DFT results

Compound & Space group & Case & Functional & Remark & Result \\
\hline
RhCo & R-3m & (0001) plane strained biaxially by -3% & GGA-PBE & - & near-Fermi-level density of states (DOS, window half-width ≈ 0.2 eV) 1.449 states/eV per atom; Fermi velocity averaged over the Fermi surface 3.565 10⁵ m/s; spin polarisation in the vicinity of the Fermi level -23.81 %; maximum local spin moment 1.801 μ_B; strain energy 40.05 meV atom⁻¹; ⟨σ$_∥$⟩ (tension positive) -17.85 GPa \\
ordered PdSi$_{0.5}$Ge$_{0.5}$ & Pmc2$_1$ & - & GGA-PBEsol & - & near-Fermi-level density of states (DOS, window half-width ≈ 0.2 eV) 0.250 states/eV per atom \\
vacancy-ordered double perovskite cesium hexachlorotungstate(IV) & - & - & AM05 & - & near-Fermi-level density of states (DOS, window half-width ≈ 0.2 eV) 1.429 states/eV per atom \\
TiNbRu$_2$ & Fm-3m & - & DFT-LDA & doubtful & near-Fermi-level density of states (DOS, window half-width ≈ 0.2 eV) 0.910 states/eV per atom \\
CdB4Si & Pmmm & - & r²SCAN & - & near-Fermi-level density of states (DOS, window half-width ≈ 0.2 eV) 0.188 states/eV per atom \\
HfMoCSi & R3m & on the lattice of TiMoCSi & r²SCAN & - & near-Fermi-level density of states (DOS, window half-width ≈ 0.2 eV) 0.518 states/eV per atom; Fermi velocity averaged over the Fermi surface 3.955 10⁵ m/s \\
HfWSi$_4$ & Cmmm & - & r²SCAN & - & near-Fermi-level density of states (DOS, window half-width ≈ 0.2 eV) 0.299 states/eV per atom \\
ordered Hf$_{0.5}$Ti$_{0.5}$N & P-6m2 & - & rSCAN & - & near-Fermi-level density of states (DOS, window half-width ≈ 0.2 eV) 0.263 states/eV per atom \\
Ir6GeSi2 & P-62m & - & SCAN & - & near-Fermi-level density of states (DOS, window half-width ≈ 0.2 eV) 0.886 states/eV per atom \\
Ba$_2$ZrVS$_6$ & P-3m1 & (11-20) plane strained biaxially by +1.5% & GGA-PBE & - & near-Fermi-level density of states (DOS, window half-width ≈ 0.2 eV) 0.412 states/eV per atom; spin polarisation in the vicinity of the Fermi level 63.50 %; maximum local spin moment 0.600 μ_B; strain energy 2.662 meV atom⁻¹; ⟨σ$_∥$⟩ (tension positive) 1.145 GPa \\
ordered Hf$_{0.5}$Ti$_{0.5}$B & Pmc2$_1$ & - & r2SCAN+rVV10 & - & near-Fermi-level density of states (DOS, window half-width ≈ 0.2 eV) 0.440 states/eV per atom \\
full-Heusler Co2ZrGa & Fm-3m & - & DFT-LDA & - & near-Fermi-level density of states (DOS, window half-width ≈ 0.2 eV) 0.992 states/eV per atom; Fermi velocity averaged over the Fermi surface 2.211 10⁵ m/s; spin polarisation in the vicinity of the Fermi level 5.22 %; maximum local spin moment 0.136 μ_B \\
strontium disilicide & I4/mmm & - & GGA-PBE & - & near-Fermi-level density of states (DOS, window half-width ≈ 0.2 eV) 0.430 states/eV per atom; Fermi velocity averaged over the Fermi surface 5.135 10⁵ m/s; elastic stiffness c11 44.82 GPa; elastic stiffness c12 17.20 GPa; elastic stiffness c13 -3.60 GPa; elastic stiffness c33 120.2 GPa \\
Pt$_2$IrIn & P4/mmm & - & r²SCAN & - & near-Fermi-level density of states (DOS, window half-width ≈ 0.2 eV) 0.662 states/eV per atom; Fermi velocity averaged over the Fermi surface 5.089 10⁵ m/s \\
NiPdGe$_2$ & Pmn2$_1$ & (001) plane strained biaxially by -3% & DFT-LDA & - & near-Fermi-level density of states (DOS, window half-width ≈ 0.2 eV) 0.319 states/eV per atom; strain energy 18.42 meV atom⁻¹; ⟨σ$_∥$⟩ (tension positive) -6.732 GPa \\
ZrTiTa$_2$Si$_2$ & Amm2 & at p = 3 GPa & GGA-PBE & - & near-Fermi-level density of states (DOS, window half-width ≈ 0.2 eV) 0.842 states/eV per atom \\
Zn$_2$MnGe$_2$ & Imm2 & - & GGA-PBEsol & - & near-Fermi-level density of states (DOS, window half-width ≈ 0.2 eV) 0.444 states/eV per atom; spin polarisation in the vicinity of the Fermi level -22.56 %; maximum local spin moment 3.090 μ_B \\
cuprous fluoride & I4/mmm & - & GGA-PBEsol & - & near-Fermi-level density of states (DOS, window half-width ≈ 0.2 eV) 0.608 states/eV per atom; Fermi velocity averaged over the Fermi surface 1.916 10⁵ m/s; spin polarisation in the vicinity of the Fermi level -29.03 %; maximum local spin moment 0.070 μ_B \\
Ti$_3$MoRuCo & P4mm & (001) plane strained biaxially by +0.5% & GGA-PBE & - & near-Fermi-level density of states (DOS, window half-width ≈ 0.2 eV) 0.776 states/eV per atom; spin polarisation in the vicinity of the Fermi level -6.57 %; maximum local spin moment 0.557 μ_B; strain energy 0.680 meV atom⁻¹; ⟨σ$_∥$⟩ (tension positive) 1.787 GPa \\
MgLuIn$_3$Tl$_3$ & P-4m2 & (001) plane strained biaxially by +0.5% & GGA-PBEsol & - & near-Fermi-level density of states (DOS, window half-width ≈ 0.2 eV) 0.526 states/eV per atom; strain energy 0.185 meV atom⁻¹; ⟨σ$_∥$⟩ (tension positive) 0.126 GPa \\
Cu3Au-type Pt$_3$Sn & - & (110) plane strained biaxially by -0.75% & GGA-PBE & - & near-Fermi-level density of states (DOS, window half-width ≈ 0.2 eV) 0.292 states/eV per atom; Fermi velocity averaged over the Fermi surface 3.118 10⁵ m/s \\
Ta$_2$W$_2$CN & P2/m & ε_[100] = +1.5%, uniaxial & vdW-DF-C09 & - & near-Fermi-level density of states (DOS, window half-width ≈ 0.2 eV) 0.453 states/eV per atom \\
PbSi$_3$C$_2$Ge$_2$ & P3m1 & using the SnSi$_3$C$_2$Ge$_2$ cell parameters & GFN1-xTB (tight binding) & - & near-Fermi-level density of states (DOS, window half-width ≈ 0.2 eV) 0.221 states/eV per atom \\
Ti4TeS3 & P-6m2 & - & DFT-LDA & - & near-Fermi-level density of states (DOS, window half-width ≈ 0.2 eV) 0.665 states/eV per atom \\
hafnium(IV) telluride & P-3m1 & at p = 2 GPa & PBE+D3(BJ) & - & near-Fermi-level density of states (DOS, window half-width ≈ 0.2 eV) 0.311 states/eV per atom; Fermi velocity averaged over the Fermi surface 5.741 10⁵ m/s; polarization-averaged intraband plasma energy 3.382 eV; ab-plane unscreened plasma frequency 3.817 eV; Drude ħω_p (c-axis component) 2.275 eV; direction-averaged resistivity scaling figure of merit (ρ$_{0λ}$) 26.79 10⁻¹⁶ Ω m² \\
PdCo$_2$IrGe$_2$ & P-6m2 & - & GGA-PBE & - & near-Fermi-level density of states (DOS, window half-width ≈ 0.2 eV) 0.854 states/eV per atom; spin polarisation in the vicinity of the Fermi level -37.94 %; maximum local spin moment 1.193 μ_B \\
barium metal & P6$_3$/mmc & - & GGA-PBEsol & - & near-Fermi-level density of states (DOS, window half-width ≈ 0.2 eV) 1.679 states/eV per atom \\
NiAs-type nickel monotelluride & P6$_3$/mmc & - & GGA-PBEsol & - & near-Fermi-level density of states (DOS, window half-width ≈ 0.2 eV) 0.588 states/eV per atom; Fermi velocity averaged over the Fermi surface 5.023 10⁵ m/s; polarization-averaged intraband plasma energy 6.011 eV; ab-plane unscreened plasma frequency 5.647 eV; Drude ħω_p (c-axis component) 6.679 eV; direction-averaged resistivity scaling figure of merit (ρ$_{0λ}$) 8.133 10⁻¹⁶ Ω m² \\
Ag$_5$CuSn$_2$ & Pmm2 & - & LAK & - & near-Fermi-level density of states (DOS, window half-width ≈ 0.2 eV) 0.260 states/eV per atom \\
VNbO$_4$ & P-4m2 & at p = 4 GPa & r²SCAN & - & near-Fermi-level density of states (DOS, window half-width ≈ 0.2 eV) 0.081 states/eV per atom; spin polarisation in the vicinity of the Fermi level 72.21 %; maximum local spin moment 1.825 μ_B \\
TaNb2WRu2 & P4mm & - & rev-vdW-DF2 & - & near-Fermi-level density of states (DOS, window half-width ≈ 0.2 eV) 0.850 states/eV per atom \\
ordered W$_3$Ga$_{0.5}$Al$_{0.5}$ & Pm-3 & ε_[110] = +1.2%, uniaxial & GGA-PBEsol & - & near-Fermi-level density of states (DOS, window half-width ≈ 0.2 eV) 0.397 states/eV per atom; strain energy 2.242 meV atom⁻¹; uniaxial stress σ (positive in tension) 4.000 GPa \\